First-principles data

Task: estimate the binary-encounter-Bethe (BEB) theory on Hartree-Fock orbitals with an ωB97M-V threshold result for gaseous PbO (name: lead monoxide) (remark: not checked against measurements; its ionization threshold is unsure; too low, as an outer core shell is left out).
Answer: peak total electron-impact ionization cross section 5.93 Å² and electron energy at the peak of the ionization cross section 66 eV

Task: estimate the ωB97M(2)//PBE0-D3(BJ) result for the gas-phase reaction GaMe(NMe2)2 → GaMe(NMe2) + NMe2 (remark: not checked against measurements).
Answer: bond dissociation enthalpy at 298 K 319.7 kJ/mol

Q: What does rev-vdW-DF2 give for adsorption structure of H$_2$S on unterminated cubic TaN(100), distorted (coverage 0.65 per nm², reacted: split into SH (on Ta) and H (on Ta), 1 S-H bond opened) (remark: the same calculation in r2SCAN+rVV10 missed its lab check; the thin slab distorts; the surface is metastable, as it has a lower form; other products may be lower)?
A: The reactive adsorption energy from the gas (negative if exothermic) is -2.34 eV.

Q: What does ωB97M-V//ωB97X-D3(BJ) give for the dissociative attachment of a free electron to PbOF$_2$ (gas phase, products PbOF⁻ and F) (remark: not checked against measurements)?
A: The thermochemical threshold energy at 0 K is -0.58 eV.

Task: estimate the PBEsol (partly with r2SCAN force constants) + T-matrix and Boltzmann transport result for a C atom occupying a B lattice site in c-BN (charge -1, C relaxed off the site, no free-carrier scattering, 1e20 defects/cm³) (remark: the same calculation in r2SCAN missed its lab check on dopants that give free carriers; the defect's scattering is probably a little low).
Answer: lattice thermal conductivity at 300 K (free paths limited by boundaries to 20 nm) 58.6 W/(m K), lattice thermal conductivity at 300 K (free paths limited by boundaries to 100 nm) 146 W/(m K) and lattice thermal conductivity at 300 K (free paths limited by boundaries to 1000 nm) 279 W/(m K)

Task: estimate the HSE result for the F–vacancy complex (F$_\text{i}$–V$_\text{Si}$) in zinc blende Si$_{0.5}$Ge$_{0.5}$ (an ordered alloy, net spin 1 μB at charge 0 and 2 μB at charge -1) (remark: the same atoms are lower as another defect; the spin is unsure; from an extrapolated curve; such barriers missed their lab check, and real ones can be far lower).
Answer: classical capture barrier from the configuration-coordinate curves (electron capture at charge 0) 0.20 eV and classical capture barrier from the configuration-coordinate curves (hole capture at charge -1) 0.51 eV

Q: What does CCSD(T)//PBE0-D3(BJ) give for the gas-phase reaction MoCl4(NCMe)2 + NH3 → MoCl3(NH2)(NCMe)2 + HCl (NCMe: acetonitrile) (remark: not checked against measurements)?
A: The reaction enthalpy at 298 K is 26.7 kJ/mol.

Task: estimate the rev-vdW-DF2 result for the elementary step cyclo[C(CC)CCHCHCHCH]* + O* -> cyclo[C(CC)CCCHCHCH]* + OH* on the Ru(10-15) surface.
Answer: C-H distance in the transition state (breaking bond) 1.52 Å, H-O distance in the transition state (forming bond) 1.30 Å, magnitude of the transition state's imaginary frequency (rigid slab) 1678 cm-1, net Bader charge on the adsorbate in the transition state -2.09 e and zero-point correction to the forward barrier -0.18 eV

Q: What does LDA give for orthorhombic Pca2_1 ZrO$_2$ with Al and Gd on 3.12% and 3.12% of the cation sites and compensating V_O on 1.56% of the O sites (stress-free, one quasi-random Zr30AlGdO63 cell, lowest unconstrained path found for polarization reversal in 32 formula units) (remark: not checked against measurements)?
A: The switching barrier is 10.5 meV per formula unit.

Q: What does ωB97M(2) with measured sublimation enthalpies and rev-vdW-DF2's formation energy of the solid give for the reaction Ni(dmap)2(g) + 2 SiH3Cl(g) → NiSi2(s) + 2 CH3N(CH3)CH2C(CH3)O(g) + 3 H2(g) + 2 HCl(g) (dmap: 1-dimethylamino-2-propoxide) (remark: the same calculation in ωB97M-V missed its lab check)?
A: The reaction enthalpy at 298 K is 1.71 eV.

Q: What does r2SCAN+rVV10 give for bis(ethylcyclopentadienyl)ruthenium adsorbed on a full inhibitor layer of dichlorodimethylsilane (bound by SiMe2Cl2 + H* → SiC2H6Cl* + HCl; 2.6 per nm²), less one molecule per cell, on a-Si$_3$N$_4$ with 4.3 NH$_2$/nm² and 4.3 NH/nm² (1.16 nm² cell) (remark: one patch of a glass that a learned potential made; the slab has a lower form)?
A: The shortest distance from the molecule's C to the surface's H is 2.31 Å, the height of the precursor's Ru above the undisturbed layer's top heavy atom is 1.3 Å and the net Bader charge of the adsorbed molecule is 0.00 e.

Task: estimate the r²SCAN result for one impact of a neutral 25 eV H atom on bare (-111)-oriented monoclinic HfO$_2$ surface (incident along the normal, aimed at a point 0.1 Å from the highest Hf atom, on a line that passes 1.69 Å from O at the top and 0.10 Å from Hf 0.9 Å below the top, slab at 0 K, at the moment of the greatest force on the projectile) (remark: not checked against measurements; one trajectory, not a mean).
Answer: potential energy (relative to the slab at rest and the projectile far away) 24.39 eV

Q: What does ωB97X-D3(BJ) give for the reactant complex of the gas-phase insertion Al(CH3CH(CH3)O)(CH3)2 + SiH2 → Al(CH3CH(CH3)O)(SiH2CH3)(CH3) (singlet)?
A: The Al-C distance (bond that the reaction breaks) is 1.97 Å, the Al-C Mayer bond order (bond that the reaction breaks) is 1.08, the Al-Si distance (bond that the reaction forms) is 2.59 Å, the Al-Si Mayer bond order (bond that the reaction forms) is 0.43, the Si-C distance (bond that the reaction forms) is 3.63 Å and the Si-C Mayer bond order (bond that the reaction forms) is 0.00.

Task: estimate the r²SCAN result for GaAs:Si (F-43m, N_Si = 3.4×10²⁰ cm⁻³, 1.56% of As sites) (periodic array of neutral dopants, at the undoped r2SCAN lattice, site symmetry -43m) (remark: not checked against measurements).
Answer: mean nearest-neighbor distance of Si 2.378 Å, displacement of Si from the lattice site 0.00 Å and mean nearest-neighbor distance of the replaced atom in the undoped host 2.454 Å

Q: What does rev-vdW-DF2 give for the ring-opening step cyclo[CH$_2$CHCHCHCHCH]* → CH$_2$CHCHCHCHCH* on the Cu(111) surface (remark: not checked against measurements)?
A: The reaction energy (each species adsorbed separately) is 0.80 eV.

Q: What does GGA-PBEsol give for the band of the Hf-O stretch of OH bonded to Hf (mixed with the motion of the slab's own bonds; the highest in wavenumber of 3 such; one mode per cell) at the reacting site before the step Hf-O-H* + ZrCl4 → Hf-O-ZrCl3* + HCl (earlier: HfCl4 binds at O-H and loses Cl as HCl, then H2O replaces the grafted group's Cl with OH, releasing HCl (three times)) on α-cristobalite SiO2(101) with 4.9 single silanols per nm² (1.6 nm² cell) (remark: not checked against measurements; less sure, as it couples to atoms that were held)?
A: The infrared intensity (per cell, field normal to the surface) is 79 km/mol.